Calculated properties

When CaCoAs2 in P4/nmm is calculated with r2SCAN, the density of electronic states at εF is 0.45 per eV per atom. When PdAuSi in F-43m is calculated with r2SCAN, the density of electronic states at εF is 0.42 per eV per atom. We ran r2SCAN on CeOs2Si2 in I4/mmm and found that its density of electronic states at εF is 0.82 per eV per atom. When NbSiSb in P4/nmm is calculated with r2SCAN, the density of electronic states at εF is 0.16 per eV per atom. We ran r2SCAN on MgHfPd3 in Cm and found that its density of electronic states at εF is 0.49 per eV per atom. We ran r2SCAN on HfNiP in P-6m2 and found that its density of electronic states at εF is 0.54 per eV per atom. When 6R-TaS2 in R3m is calculated with r2SCAN+rVV10, the density of electronic states at εF is 0.54 per eV per atom. We ran r2SCAN on Mg3Zn2Ga3 in Cmcm and found that its density of electronic states at εF is 0.29 per eV per atom. We ran r2SCAN on Ta2WRu5B2 in P4/mbm and found that its density of electronic states at εF is 0.23 per eV per atom. We ran r2SCAN on Ti4NbSiSb2 in I4/mcm and found that its density of electronic states at εF is 0.77 per eV per atom. We ran r2SCAN on Mg2Cu in I4/mcm and found that its density of electronic states at εF is 0.33 per eV per atom. We ran r2SCAN on Ta5B2As in I4/mcm and found that its density of electronic states at εF is 0.20 per eV per atom. When HfPd6Au in P4/mmm is calculated with r2SCAN, the density of electronic states at εF is 0.57 per eV per atom. We ran r2SCAN on Zr2NbGe in P4/mmm and found that its density of electronic states at εF is 0.83 per eV per atom. We ran r2SCAN on Mg2Hf4Zr in Cmmm and found that its density of electronic states at εF is 0.81 per eV per atom. We ran r2SCAN on CaMg3Sn2 in C2/m and found that its density of electronic states at εF is 0.34 per eV per atom.